DFT results

Task: estimate the r²SCAN+rVV10 result for a neutral N-on-C antisite (NC) (site 1 of 2) in triclinic K3ReC4N4O2 in P-1, triclinic (calculated in a cell of 28 atoms) (remark: doubtful: the result may have an error that comes from the set-up or the analysis).
Answer: largest atomic spin magnetic moment 0.143 μB